Simulation summary

orthorhombic InFe5 (Cmmm, orthorhombic); MACE-MPA-0 (machine-learned potential); lowest optical phonon frequency at Γ (imaginary shown as negative) 93.79 1/cm
tetragonal InPd3Mg4 (P4/mmm, tetragonal); DFT-PBEsol; lowest optical phonon frequency at Γ (imaginary shown as negative) 66.82 1/cm
BaAg2SnSe4 (I-42m); DFT-PBEsol; density of states N(E) averaged over approximately EF ± 0.4 eV 0.052 states/eV per atom
tetragonal Ga7Pt2Sc (I4/mmm, tetragonal); DFT-r2SCAN; cell volume per atom 17.3 Å³ per atom
monoclinic PbCuYS3 (P21/m, monoclinic); DFT-PBEsol (remark: doubtful: it relaxed to a cell whose proportions differ from the given one's by over 8%); cell volume per atom 20.9 Å³ per atom
SrLaAgSe3 (C2/m), -0.75% biaxial strain in the (010) plane; DFT-HSE06; computed lowest direct band-gap energy E_dir 1.781 eV; elastic strain energy 0.911 meV atom⁻¹; mean in-plane normal stress in the tension-positive convention -0.651 GPa
cubic In2Ca6O (Fm-3m, cubic), +1% equibiaxial strain in (110); DFT-r2SCAN; cell volume per atom 27.8 Å³ per atom
monoclinic Sn2AgNi3Sb (Cm, monoclinic); MACE-MPA-0 (machine-learned potential); cell volume per atom 17.8 Å³ per atom
Cr2AlC (R3m); DFT-r2SCAN; density of states N(E) averaged over approximately EF ± 0.2 eV 0.756 states/eV per atom; mean magnitude of the group velocity on the Fermi surface 2.753 10⁵ m/s; Hill-averaged shear modulus GH 146.3 GPa; Young's modulus (Voigt–Reuss–Hill average) 354.1 GPa; elastic stiffness c11 402.8 GPa; elastic stiffness c12 93.02 GPa; vs experimental value: Cr2AlC (P63/mmc): shear modulus 121 GPa (ceramic); Cr2AlC (phase not stated): Young's modulus 288 GPa (polycrystal, 298 K, hot-pressed, dense, possible trace Cr7C3)
monoclinic AlIn4N5 (Cm, monoclinic), -0.5% equibiaxial strain in (001); GFN1-xTB (tight binding); cell volume per atom 16.2 Å³ per atom
Ta6VRu (I4/mmm); PET-MAD-S 1.6 (machine-learned potential); cell volume per atom 16.9 Å³ per atom
CsCl-type CoSi (Pm-3m, cubic), under uniaxial strain of -0.8% in the [001] direction; DFT-r2SCAN; ρ 6.874 g/cm³; average nearest-neighbour interatomic distance 2.390 Å; min. Co–1NN distance 2.390 Å; longest Co–neighbour distance in the first coordination sphere 2.390 Å; mean ε_trans 0.269 %; vs experimental value: unstrained CoSi (B20, P213): density 6.5 g/cm³